When Li$_{2}$Fe$_{4}$GeAs$_{3}$ (space group #99) is calculated with r²SCAN, the volume is 18.9 Å³/atom.
We ran r²SCAN on RbCl$_{3}$ (space group #180) and found that its volume is 31.6 Å³/atom.
When CeFe2P2 (space group I4/mmm) is calculated with r²SCAN, the volume is 14.9 Å³/atom.
We ran r2SCAN+rVV10 on Eu2BS3Br (space group Cc) and found that its volume is 23.9 Å³/atom.
When Hf9Mo4Ni (space group P63/mmc) is calculated with r²SCAN, the volume is 19.5 Å³/atom.
We ran r²SCAN on RuRh2AgZn4 (space group I4/mmm) and found that its volume is 13.7 Å³/atom.
When Ta4V5Cr3 (space group P-6m2) is calculated with r²SCAN, the volume is 14.5 Å³/atom.
We ran r2SCAN+rVV10 on InAsF$_{6}$ (space group #148) and found that its volume is 14.4 Å³/atom.
When CaO$_{3}$(BrO$_{3}$) (space group #9) is calculated with r²SCAN, the volume is 15.0 Å³/atom.
When NiSbAs (space group Pmn21) is calculated with r²SCAN, the volume is 18.6 Å³/atom.
When CuSi$_{2}$O$_{5}$ (space group #36) is calculated with r2SCAN+D4, the volume is 13.1 Å³/atom.
When K$_{5}$Ag$_{2}$Se$_{2}$Cl$_{3}$ (space group #164) is calculated with rev-vdW-DF2, the volume is 29.1 Å³/atom.
We ran r2SCAN+rVV10 on Cs2TlBi3 (space group P63/mmc) and found that its volume is 38.9 Å³/atom.
We ran r2SCAN+U+rVV10 on W$_{2}$HBr$_{5}$ (space group #38) and found that its volume is 28.0 Å³/atom.
We ran GGA-PBE on LaMgZn (space group #189) and found that its volume is 25.4 Å³/atom.
When YbBrF (space group #129) is calculated with PBE0, the volume is 22.2 Å³/atom.